Relaxed structures from a DFT study of Cu on Ir's site at the 1/2⟨110⟩ 60° dislocation in Ir (Fm-3m)

They can include metastable forms and reference structures, such as a clean host or a free molecule. Learned potentials proposed many of the starting structures, and made any amorphous part.

The defect in the dipole's cell (CuIr629), relaxed in PBEsol with the first 420 atoms held:
630
Lattice="41.2196 0 -0.6772 1.2199 26.5685 0.7014 0 0 8.1259" pbc="T T T"
Ir 24.336 1.26 -0.314
Ir 35.643 3.057 -0.193
Ir 30.854 3.17 -0.224
Ir 26.027 3.374 -0.24
Ir 32.51 5.323 -0.163
Ir 27.737 5.492 -0.171
Ir 22.82 5.698 -0.175
Ir 40.429 3.069 -0.131
Ir 37.247 5.254 -0.142
Ir 34.148 7.5 -0.118
Ir 38.822 7.468 -0.115
Ir 29.502 7.641 -0.119
Ir 24.94 7.872 -0.109
Ir 20.484 8.04 -0.073
Ir 26.536 10.019 -0.053
Ir 16.011 7.983 0.024
Ir 21.998 10.23 -0.01
Ir 23.564 12.403 0.025
Ir 17.475 10.246 0.074
Ir 19.005 12.484 0.07
Ir 15.953 14.682 0.139
Ir 20.551 14.695 0.09
Ir 22.118 16.889 0.12
Ir 12.946 10.178 0.213
Ir 14.444 12.432 0.158
Ir 11.351 14.57 0.23
Ir 23.715 19.074 0.159
Ir 11.497 7.925 0.259
Ir 9.859 12.287 0.304
Ir 23.893 25.694 0.313
Ir 8.376 9.992 0.387
Ir 5.27 12.09 0.448
Ir 6.76 14.384 0.36
Ir 2.274 7.549 0.544
Ir 6.922 7.704 0.468
Ir 3.773 9.811 0.503
Ir 2.463 0.949 0.604
Ir 3.997 3.19 0.607
Ir 0.762 5.301 0.563
Ir 5.506 5.436 0.586
Ir 7.292 1.122 0.678
Ir 8.803 3.365 0.669
Ir 10.305 5.602 0.677
Ir 12.145 1.304 0.775
Ir 17.028 1.386 0.948
Ir 13.699 3.519 0.879
Ir 21.9 1.357 1.022
Ir 18.641 3.585 1.041
Ir 26.766 1.15 1.052
Ir 33.252 3.097 1.143
Ir 28.447 3.265 1.122
Ir 23.597 3.489 1.104
Ir 15.245 5.711 1.092
Ir 38.034 3.048 1.187
Ir 34.88 5.274 1.2
Ir 39.614 5.263 1.228
Ir 30.131 5.398 1.186
Ir 25.317 5.599 1.183
Ir 20.22 5.746 1.175
Ir 36.484 7.469 1.239
Ir 41.159 7.496 1.235
Ir 31.819 7.558 1.235
Ir 27.206 7.746 1.238
Ir 18.258 8.008 1.315
Ir 22.705 7.995 1.259
Ir 24.265 10.141 1.319
Ir 19.733 10.259 1.379
Ir 25.842 12.299 1.363
Ir 21.284 12.469 1.398
Ir 22.851 14.649 1.43
Ir 5.482 23.209 1.39
Ir 6.988 25.452 1.382
Ir 13.752 7.978 1.495
Ir 15.216 10.219 1.49
Ir 16.726 12.467 1.462
Ir 13.652 14.636 1.533
Ir 18.251 14.704 1.465
Ir 15.171 16.891 1.512
Ir 19.802 16.921 1.481
Ir 12.038 19.034 1.535
Ir 16.707 19.131 1.51
Ir 21.382 19.122 1.511
Ir 8.789 21.141 1.481
Ir 13.537 21.285 1.504
Ir 18.272 21.353 1.531
Ir 10.291 23.387 1.456
Ir 15.081 23.522 1.514
Ir 11.82 25.629 1.454
Ir 12.154 12.372 1.579
Ir 9.054 14.484 1.645
Ir 10.546 16.768 1.584
Ir 7.398 18.868 1.626
Ir 23.007 21.306 1.554
Ir 24.653 23.467 1.613
Ir 19.867 23.557 1.579
Ir 16.652 25.742 1.564
Ir 21.483 25.749 1.647
Ir 9.222 7.81 1.74
Ir 10.664 10.097 1.656
Ir 7.565 12.187 1.735
Ir 5.95 16.577 1.71
Ir 26.309 25.604 1.682
Ir 6.079 9.893 1.807
Ir 4.466 14.286 1.794
Ir 0.049 0.886 1.904
Ir 1.602 3.119 1.934
Ir 3.131 5.362 1.928
Ir 4.603 7.618 1.871
Ir 1.461 9.747 1.895
Ir 2.972 12.011 1.86
Ir 4.875 1.031 1.997
Ir 6.399 3.274 1.99
Ir 7.892 5.521 1.958
Ir 9.719 1.218 2.072
Ir 11.224 3.461 2.081
Ir 14.583 1.353 2.225
Ir 19.468 1.397 2.347
Ir 16.165 3.555 2.34
Ir 12.782 5.647 2.277
Ir 24.336 1.26 2.395
Ir 21.138 3.581 2.435
Ir 35.643 3.057 2.515
Ir 30.854 3.17 2.485
Ir 26.027 3.374 2.469
Ir 32.51 5.323 2.546
Ir 27.737 5.492 2.538
Ir 17.706 5.741 2.507
Ir 22.82 5.698 2.534
Ir 40.429 3.069 2.577
Ir 37.247 5.254 2.567
Ir 34.148 7.5 2.59
Ir 38.822 7.468 2.594
Ir 29.502 7.641 2.589
Ir 24.94 7.872 2.6
Ir 20.484 8.04 2.636
Ir 16.011 7.983 2.732
Ir 26.536 10.019 2.656
Ir 21.998 10.23 2.698
Ir 23.564 12.403 2.733
Ir 4.559 25.355 2.693
Ir 17.475 10.246 2.783
Ir 19.005 12.484 2.778
Ir 15.953 14.682 2.848
Ir 20.551 14.695 2.799
Ir 17.486 16.921 2.847
Ir 22.118 16.889 2.828
Ir 6.395 21.055 2.807
Ir 11.166 21.22 2.848
Ir 7.888 23.301 2.78
Ir 12.688 23.464 2.837
Ir 9.407 25.544 2.772
Ir 12.946 10.178 2.922
Ir 14.444 12.432 2.867
Ir 11.351 14.57 2.938
Ir 12.857 16.839 2.896
Ir 9.711 18.96 2.923
Ir 14.371 19.093 2.871
Ir 19.045 19.142 2.863
Ir 23.715 19.074 2.867
Ir 15.905 21.333 2.87
Ir 20.639 21.343 2.898
Ir 17.475 23.554 2.904
Ir 14.233 25.7 2.857
Ir 11.497 7.925 2.968
Ir 9.859 12.287 3.013
Ir 8.244 16.68 2.993
Ir 22.258 23.529 2.953
Ir 23.893 25.694 3.022
Ir 19.07 25.762 2.969
Ir 8.376 9.992 3.096
Ir 6.76 14.384 3.069
Ir 5.106 18.754 3.079
Ir 6.922 7.704 3.177
Ir 3.773 9.811 3.212
Ir 5.27 12.09 3.156
Ir 2.463 0.949 3.312
Ir 3.997 3.19 3.316
Ir 0.762 5.301 3.272
Ir 5.506 5.436 3.295
Ir 2.274 7.549 3.253
Ir 7.292 1.122 3.386
Ir 8.803 3.365 3.377
Ir 10.305 5.602 3.386
Ir 12.145 1.304 3.484
Ir 13.699 3.519 3.587
Ir 17.028 1.386 3.657
Ir 21.9 1.357 3.731
Ir 18.641 3.585 3.749
Ir 26.766 1.15 3.761
Ir 28.447 3.265 3.831
Ir 23.597 3.489 3.813
Ir 15.245 5.711 3.801
Ir 38.034 3.048 3.895
Ir 33.252 3.097 3.852
Ir 34.88 5.274 3.908
Ir 39.614 5.263 3.937
Ir 30.131 5.398 3.894
Ir 25.317 5.599 3.892
Ir 20.22 5.746 3.883
Ir 36.484 7.469 3.947
Ir 41.159 7.496 3.944
Ir 31.819 7.558 3.943
Ir 27.206 7.746 3.947
Ir 18.258 8.008 4.023
Ir 22.705 7.995 3.968
Ir 24.265 10.141 4.028
Ir 19.733 10.259 4.088
Ir 25.842 12.299 4.071
Ir 21.284 12.469 4.106
Ir 22.851 14.649 4.139
Ir 5.482 23.209 4.098
Ir 6.988 25.452 4.091
Ir 13.752 7.978 4.203
Ir 15.216 10.219 4.199
Ir 16.726 12.467 4.17
Ir 13.652 14.636 4.241
Ir 18.251 14.704 4.174
Ir 15.171 16.891 4.221
Ir 19.802 16.921 4.19
Ir 12.038 19.034 4.244
Ir 16.707 19.132 4.218
Ir 21.382 19.122 4.219
Ir 8.789 21.141 4.19
Ir 13.537 21.285 4.213
Ir 18.272 21.353 4.239
Ir 10.291 23.387 4.164
Ir 15.081 23.522 4.222
Ir 11.82 25.629 4.163
Ir 12.154 12.372 4.288
Ir 10.546 16.768 4.292
Ir 7.398 18.868 4.335
Ir 23.007 21.306 4.263
Ir 24.653 23.467 4.322
Ir 19.867 23.557 4.287
Ir 16.652 25.742 4.273
Ir 9.222 7.81 4.449
Ir 10.664 10.097 4.365
Ir 7.565 12.187 4.444
Ir 9.054 14.484 4.353
Ir 5.95 16.577 4.419
Ir 26.309 25.604 4.39
Ir 21.483 25.749 4.355
Ir 6.079 9.893 4.516
Ir 4.466 14.286 4.503
Ir 0.049 0.886 4.613
Ir 1.602 3.119 4.642
Ir 3.131 5.362 4.637
Ir 4.603 7.618 4.579
Ir 1.461 9.747 4.604
Ir 2.972 12.011 4.569
Ir 4.875 1.031 4.705
Ir 6.399 3.274 4.699
Ir 7.892 5.521 4.667
Ir 9.719 1.218 4.78
Ir 11.224 3.461 4.79
Ir 14.583 1.353 4.933
Ir 16.165 3.555 5.048
Ir 12.782 5.647 4.985
Ir 24.336 1.26 5.103
Ir 19.468 1.397 5.056
Ir 21.138 3.581 5.144
Ir 35.643 3.057 5.224
Ir 30.854 3.17 5.194
Ir 26.027 3.374 5.178
Ir 27.737 5.492 5.246
Ir 17.706 5.741 5.216
Ir 22.82 5.698 5.243
Ir 40.429 3.069 5.286
Ir 32.51 5.323 5.254
Ir 37.247 5.254 5.275
Ir 34.148 7.5 5.299
Ir 38.822 7.468 5.302
Ir 29.502 7.641 5.298
Ir 24.94 7.872 5.308
Ir 20.484 8.04 5.344
Ir 16.011 7.983 5.441
Ir 26.536 10.019 5.365
Ir 21.998 10.23 5.407
Ir 23.564 12.403 5.442
Ir 4.559 25.355 5.402
Ir 17.475 10.246 5.492
Ir 19.005 12.484 5.487
Ir 20.551 14.695 5.508
Ir 22.118 16.889 5.537
Ir 6.395 21.055 5.516
Ir 7.888 23.301 5.489
Ir 12.688 23.464 5.546
Ir 9.407 25.544 5.481
Ir 12.946 10.178 5.63
Ir 14.444 12.432 5.576
Ir 11.351 14.57 5.647
Ir 15.953 14.682 5.556
Ir 12.857 16.839 5.605
Ir 17.486 16.921 5.556
Ir 9.711 18.96 5.631
Ir 14.371 19.093 5.58
Ir 19.045 19.142 5.572
Ir 23.715 19.074 5.576
Ir 11.166 21.22 5.557
Ir 15.905 21.333 5.579
Ir 20.639 21.343 5.607
Ir 17.475 23.554 5.613
Ir 14.233 25.7 5.565
Ir 11.497 7.925 5.676
Ir 9.859 12.287 5.722
Ir 8.244 16.68 5.702
Ir 22.258 23.529 5.662
Ir 23.893 25.694 5.73
Ir 19.07 25.762 5.678
Ir 8.376 9.992 5.804
Ir 6.76 14.384 5.778
Ir 5.106 18.754 5.788
Ir 6.922 7.704 5.885
Ir 3.773 9.811 5.921
Ir 5.27 12.09 5.865
Ir 2.463 0.949 6.021
Ir 3.997 3.19 6.024
Ir 0.762 5.301 5.981
Ir 5.506 5.436 6.003
Ir 2.274 7.549 5.961
Ir 7.292 1.122 6.095
Ir 8.803 3.365 6.086
Ir 10.305 5.602 6.094
Ir 12.145 1.304 6.192
Ir 13.699 3.519 6.296
Ir 17.028 1.386 6.366
Ir 21.9 1.357 6.439
Ir 26.766 1.15 6.47
Ir 28.447 3.265 6.539
Ir 23.597 3.489 6.521
Ir 18.641 3.585 6.458
Ir 15.245 5.711 6.509
Ir 38.034 3.048 6.604
Ir 33.252 3.097 6.561
Ir 34.88 5.274 6.617
Ir 39.614 5.263 6.645
Ir 30.131 5.398 6.603
Ir 25.317 5.599 6.6
Ir 20.22 5.746 6.592
Ir 36.484 7.469 6.656
Ir 41.159 7.496 6.652
Ir 31.819 7.558 6.652
Ir 27.206 7.746 6.655
Ir 18.258 8.008 6.732
Ir 22.705 7.995 6.677
Ir 24.265 10.141 6.737
Ir 19.733 10.259 6.796
Ir 25.842 12.299 6.78
Ir 21.284 12.469 6.815
Ir 22.851 14.649 6.848
Ir 5.482 23.209 6.807
Ir 6.988 25.452 6.799
Ir 13.752 7.978 6.912
Ir 15.216 10.219 6.908
Ir 16.726 12.467 6.879
Ir 18.251 14.704 6.882
Ir 15.171 16.891 6.929
Ir 19.802 16.921 6.899
Ir 16.707 19.132 6.927
Ir 21.382 19.122 6.928
Ir 8.789 21.141 6.899
Ir 13.537 21.285 6.922
Ir 18.272 21.353 6.948
Ir 10.291 23.387 6.873
Ir 15.081 23.522 6.931
Ir 11.82 25.629 6.871
Ir 12.154 12.372 6.997
Ir 13.652 14.636 6.95
Ir 10.546 16.768 7.001
Ir 7.398 18.868 7.043
Ir 12.038 19.034 6.952
Ir 23.007 21.306 6.971
Ir 24.653 23.467 7.03
Ir 19.867 23.557 6.996
Ir 16.652 25.742 6.982
Ir 10.664 10.097 7.074
Ir 9.054 14.484 7.062
Ir 5.95 16.577 7.128
Ir 26.309 25.604 7.099
Ir 21.483 25.749 7.064
Ir 9.222 7.81 7.158
Ir 6.079 9.893 7.224
Ir 7.565 12.187 7.153
Ir 4.466 14.286 7.211
Ir 0.049 0.886 7.322
Ir 3.131 5.362 7.346
Ir 4.603 7.618 7.288
Ir 1.461 9.747 7.313
Ir 2.972 12.011 7.277
Ir 4.875 1.031 7.414
Ir 1.602 3.119 7.351
Ir 6.399 3.274 7.407
Ir 7.892 5.521 7.376
Ir 9.719 1.218 7.489
Ir 11.224 3.461 7.498
Ir 14.583 1.353 7.642
Ir 12.782 5.647 7.694
Ir 19.468 1.397 7.765
Ir 16.165 3.555 7.757
Ir 21.138 3.581 7.852
Ir 17.706 5.741 7.925
Ir 4.559 25.355 8.11
Ir 6.395 21.055 8.225
Ir 7.888 23.301 8.198
Ir 9.407 25.544 8.19
Ir 12.857 16.839 8.313
Ir 17.486 16.921 8.265
Ir 9.711 18.96 8.34
Ir 14.371 19.093 8.289
Ir 19.045 19.142 8.28
Ir 11.166 21.22 8.266
Ir 15.905 21.333 8.287
Ir 20.639 21.343 8.316
Ir 12.688 23.464 8.254
Ir 17.475 23.554 8.321
Ir 14.233 25.7 8.274
Ir 8.244 16.68 8.411
Ir 22.258 23.529 8.371
Ir 19.07 25.762 8.387
Ir 5.106 18.754 8.497
Ir 34.02 0.873 -0.26
Ir 29.191 1.039 -0.291
Ir 38.846 0.852 -0.191
Ir 35.735 9.693 -0.086
Ir 40.366 9.703 -0.112
Ir 31.112 9.809 -0.073
Ir 37.292 11.9 -0.064
Ir 38.82 14.136 -0.053
Ir 40.333 16.381 -0.076
Ir 41.796 18.628 -0.054
Ir 32.692 11.978 -0.035
Ir 28.119 12.185 -0.006
Ir 34.265 14.154 0.001
Ir 29.71 14.355 0.035
Ir 35.817 16.35 0.024
Ir 25.146 14.571 0.064
Ir 31.299 16.517 0.084
Ir 26.731 16.742 0.108
Ir 37.256 18.606 0.119
Ir 32.923 18.653 0.154
Ir 28.349 18.903 0.159
Ir 35.177 20.837 0.235
Ir 30.181 21.048 0.212
Ir 25.384 21.24 0.206
Ir 40.237 20.883 0.271
Ir 36.817 23.009 0.342
Ir 31.904 23.155 0.289
Ir 27.057 23.378 0.269
Ir 28.733 25.496 0.338
Ir 3.66 16.478 0.445
Ir 38.458 25.209 0.428
Ir 33.597 25.278 0.369
Ir 2.17 14.212 0.515
Ir 41.78 23.073 0.468
Ir 0.67 11.954 0.552
Ir 36.431 0.846 1.121
Ir 31.611 0.94 1.076
Ir 33.42 9.736 1.275
Ir 38.051 9.681 1.259
Ir 28.818 9.906 1.289
Ir 34.99 11.925 1.308
Ir 39.59 11.915 1.264
Ir 30.404 12.082 1.334
Ir 36.543 14.123 1.332
Ir 41.102 14.162 1.253
Ir 38.063 16.37 1.334
Ir 3.972 20.984 1.346
Ir 2.132 25.278 1.272
Ir 31.986 14.233 1.374
Ir 27.432 14.47 1.406
Ir 33.561 16.378 1.409
Ir 39.524 18.63 1.402
Ir 29.023 16.636 1.451
Ir 24.429 16.829 1.468
Cu 35.084 18.584 1.491
Ir 30.646 18.788 1.505
Ir 26.041 19.001 1.513
Ir 32.659 20.925 1.571
Ir 37.757 20.859 1.587
Ir 27.774 21.152 1.565
Ir 29.474 23.273 1.631
Ir 34.351 23.037 1.664
Ir 39.318 23.038 1.741
Ir 36.025 25.218 1.747
Ir 31.163 25.383 1.705
Ir 40.909 25.241 1.847
Ir 1.38 16.411 1.885
Ir 2.834 18.654 1.853
Ir 34.02 0.873 2.449
Ir 29.191 1.04 2.417
Ir 1.479 20.937 2.428
Ir 38.849 0.854 2.518
Ir 35.735 9.693 2.623
Ir 40.366 9.703 2.598
Ir 31.113 9.809 2.635
Ir 37.292 11.898 2.642
Ir 40.331 16.381 2.629
Ir 32.691 11.977 2.677
Ir 28.119 12.183 2.701
Ir 38.82 14.137 2.651
Ir 34.265 14.155 2.709
Ir 29.711 14.354 2.745
Ir 35.809 16.358 2.727
Ir 41.797 18.626 2.65
Ir 3.047 23.115 2.667
Ir 25.146 14.571 2.772
Ir 31.298 16.515 2.788
Ir 26.731 16.742 2.816
Ir 32.904 18.646 2.843
Ir 37.261 18.6 2.788
Ir 28.35 18.903 2.864
Ir 35.243 20.868 2.941
Ir 30.182 21.047 2.92
Ir 25.384 21.24 2.915
Ir 40.239 20.884 2.983
Ir 36.841 23.022 3.049
Ir 31.903 23.154 2.995
Ir 27.058 23.378 2.978
Ir 28.733 25.497 3.048
Ir 38.465 25.215 3.136
Ir 33.597 25.278 3.077
Ir 2.17 14.212 3.224
Ir 3.662 16.478 3.154
Ir 41.781 23.073 3.177
Ir 0.67 11.954 3.261
Ir 36.431 0.846 3.83
Ir 31.609 0.94 3.785
Ir 33.421 9.736 3.984
Ir 38.051 9.684 3.969
Ir 28.818 9.905 3.998
Ir 34.991 11.918 4.015
Ir 39.589 11.917 3.972
Ir 30.4 12.073 4.044
Ir 36.544 14.129 4.034
Ir 41.101 14.164 3.961
Ir 38.073 16.363 4.041
Ir 2.132 25.278 3.981
Ir 31.986 14.237 4.081
Ir 27.433 14.468 4.113
Ir 33.56 16.403 4.115
Ir 39.53 18.616 4.088
Ir 3.969 20.984 4.055
Ir 29.019 16.633 4.159
Ir 24.43 16.828 4.177
Ir 35.081 18.568 4.23
Ir 30.638 18.782 4.2
Ir 26.045 19.001 4.223
Ir 32.64 20.936 4.279
Ir 37.762 20.86 4.296
Ir 27.77 21.151 4.274
Ir 29.474 23.271 4.34
Ir 34.347 23.042 4.367
Ir 39.316 23.04 4.449
Ir 31.162 25.384 4.414
Ir 36.028 25.218 4.455
Ir 1.38 16.413 4.593
Ir 2.833 18.653 4.561
Ir 40.908 25.24 4.556
Ir 29.191 1.038 5.126
Ir 1.472 20.934 5.136
Ir 34.019 0.872 5.157
Ir 38.849 0.854 5.227
Ir 35.736 9.692 5.331
Ir 40.366 9.705 5.306
Ir 31.113 9.808 5.344
Ir 40.334 16.381 5.338
Ir 37.287 11.917 5.351
Ir 32.692 11.982 5.384
Ir 28.118 12.183 5.411
Ir 38.822 14.138 5.36
Ir 34.265 14.151 5.418
Ir 35.825 16.34 5.44
Ir 41.775 18.631 5.37
Ir 3.043 23.113 5.375
Ir 29.711 14.352 5.454
Ir 25.147 14.572 5.481
Ir 31.291 16.509 5.499
Ir 26.732 16.744 5.525
Ir 37.311 18.576 5.503
Ir 32.859 18.651 5.559
Ir 28.372 18.905 5.575
Ir 30.185 21.045 5.629
Ir 25.385 21.24 5.624
Ir 35.225 20.871 5.654
Ir 40.229 20.881 5.689
Ir 31.9 23.155 5.705
Ir 27.058 23.379 5.687
Ir 36.837 23.018 5.759
Ir 38.464 25.215 5.846
Ir 33.601 25.268 5.785
Ir 28.733 25.496 5.756
Ir 2.17 14.212 5.933
Ir 3.66 16.478 5.862
Ir 41.778 23.071 5.886
Ir 0.669 11.954 5.97
Ir 36.432 0.846 6.538
Ir 31.609 0.941 6.494
Ir 33.42 9.736 6.693
Ir 38.05 9.684 6.675
Ir 28.818 9.906 6.707
Ir 34.991 11.918 6.725
Ir 39.589 11.917 6.681
Ir 36.544 14.122 6.75
Ir 41.101 14.163 6.671
Ir 2.13 25.277 6.69
Ir 30.4 12.072 6.751
Ir 31.985 14.237 6.793
Ir 27.432 14.469 6.823
Ir 33.559 16.4 6.835
Ir 38.078 16.36 6.754
Ir 35.091 18.541 6.84
Ir 39.524 18.628 6.837
Ir 3.971 20.985 6.763
Ir 29.019 16.634 6.87
Ir 24.43 16.828 6.885
Ir 30.643 18.788 6.942
Ir 26.044 19.001 6.93
Ir 32.646 20.937 6.984
Ir 37.757 20.857 7.003
Ir 27.774 21.151 6.982
Ir 29.475 23.272 7.049
Ir 34.355 23.042 7.085
Ir 31.163 25.384 7.122
Ir 39.311 23.038 7.158
Ir 36.027 25.217 7.164
Ir 1.379 16.414 7.301
Ir 2.833 18.654 7.267
Ir 40.906 25.239 7.265
Ir 1.481 20.937 7.845
Ir 3.047 23.115 8.085
